Simulation summary

Crystal & System & Functional & Remark & Result \\
\hline
SiO$_2$(0001) (α-quartz, 9.7 geminal SiOH/nm²) & etch step (*O)2SiF2 + PF3(g) → (*O)SiF3 + *OPF2 (PF3 breaking the Si-O back bond), simulation cell of 1.44 nm² & rev-vdW-DF2//r²SCAN+rVV10 & r2SCAN+rVV10 missed its lab check on barriers & activation barrier relative to the adsorbed reactants 2.88 eV; relative TS energy (separated reactants = 0) 2.68 eV; activation energy of the reverse reaction 0.86 eV; overall barrier height (largest energy of any state relative to any preceding state) 2.88 eV \\
chlorine-passivated silicon (001) 2×1 surface at −1.5% strain parallel to the surface & reaction SiH4(g) + Cl* → H* + SiH3Cl(g) (exchange with a surface group; the two bonds swap partners) at a surface Si atom, A = 2.29 nm² per surface cell & ωB97M-V//r²SCAN+rVV10 & not checked against measurements & activation barrier relative to the adsorbed state 1.71 eV; saddle-point energy relative to the separated reactants 1.56 eV; reverse activation energy from the adsorbed products 1.54 eV \\